Computed values

With r²SCAN, we obtain for GaPtGe(110) surface [No. 216] (6.3 Å thick film) a work function φ of 4.72 eV.

With r²SCAN, we obtain for ZnLaMg(10-10) surface [No. 189] (12.7 Å thick film) a work function φ of 2.75 eV.

Calculations on IrRu2Si3(110) surface [No. 123] (4.2 Å thick film) with HSE yield a work function φ of 4.96 eV.

Calculations on the (100) surface of Ta3W2Mo3 [Immm] (8.0 Å film) with HSEsol yield a work function φ of 4.15 eV.

With HSE, we obtain for NiPt8(001) surface [No. 139] (3.9 Å thick film) (remark: doubtful) a work function φ of 5.63 eV.

Calculations on MoTa5(100) surface [No. 12] (9.8 Å thick film) with r²SCAN yield a work function φ of 3.78 eV.

With vdW-DF-C09, we obtain for BiLa3S2(11-20) surface [No. 164] (4.3 Å thick film) a work function φ of 2.56 eV.

Calculations on Pd3Ti5(110) surface [No. 123] (6.1 Å thick film) with N12 yield a work function φ of 3.67 eV.